Relaxed structures from a DFT study of the recoil ejection of Br from the surface of initially bare Ge(100), with buckled dimers (p(2×2)), then modified (added HBr: 0.8 per nm²)

They can include metastable forms, forms that only their symmetry keeps from distorting, and reference structures, such as a clean host or a free molecule. Many lattices were held, and may come from another functional. Learned potentials proposed many of the starting structures, and made any amorphous part.

A slab (1 Br, 56 Ge and 17 H atoms), relaxed in r2SCAN with the first 32 atoms held:
74
Lattice="11.3135 0 0 0 11.3135 0 0 0 25.4" pbc="T T F"
H 3.683 0.842 2.007
H 9.322 0.855 2
H 4.815 1.974 2.007
H 10.459 1.992 2
H 0.855 3.665 2
H 6.498 3.683 2.007
H 1.992 4.802 2
H 7.63 4.815 2.007
H 3.665 6.511 2
H 9.34 6.498 2.007
H 4.802 7.649 2
H 10.472 7.63 2.007
H 0.842 9.34 2.007
H 6.511 9.322 2
H 1.974 10.472 2.007
H 7.649 10.459 2
Ge 2.828 0 2.938
Ge 8.485 0 2.938
Ge 0 2.828 2.938
Ge 5.657 2.828 2.938
Ge 2.828 5.657 2.938
Ge 8.485 5.657 2.938
Ge 0 8.485 2.938
Ge 5.657 8.485 2.938
Ge 1.414 1.414 4.352
Ge 7.071 1.414 4.352
Ge 4.243 4.243 4.352
Ge 9.899 4.243 4.352
Ge 1.414 7.071 4.352
Ge 7.071 7.071 4.352
Ge 4.243 9.899 4.352
Ge 9.899 9.899 4.352
Ge 11.276 0.038 5.758
Ge 2.818 2.839 5.767
Ge 8.498 2.811 5.756
Ge 0.036 5.621 5.757
Ge 5.619 5.694 5.758
Ge 2.845 8.472 5.756
Ge 8.466 8.504 5.761
Ge 5.699 11.271 5.762
Ge 4.267 1.393 7.095
Ge 7.057 4.256 7.08
Ge 9.913 7.057 7.081
Ge 1.402 9.914 7.08
Ge 9.877 1.426 7.259
Ge 1.426 4.23 7.262
Ge 4.231 7.093 7.259
Ge 7.085 9.885 7.276
Ge 2.82 0.001 8.488
Ge 5.658 2.838 8.489
Ge 8.455 5.678 8.457
Ge 11.293 8.515 8.457
Ge 8.493 0.002 8.736
Ge 0.005 2.815 8.713
Ge 2.841 5.651 8.713
Ge 5.654 8.477 8.736
Ge 9.847 4.321 10.015
Ge 1.333 7.121 10.016
Ge 1.376 1.265 10.089
Ge 6.913 1.372 10.089
Ge 4.392 4.28 10.09
Ge 7.053 6.908 10.057
Ge 10.062 9.917 10.057
Ge 4.283 10.056 10.088
Ge 3.521 2.136 10.87
Ge 7.712 3.53 10.894
Ge 2.126 9.257 10.894
Ge 8.954 8.015 11.172
Ge 10.73 6.237 11.277
Ge 5.218 0.438 11.714
Ge 6.066 5.271 11.718
Ge 0.386 10.904 11.717
H 11.109 5.859 12.725
Br 8.405 8.565 13.401
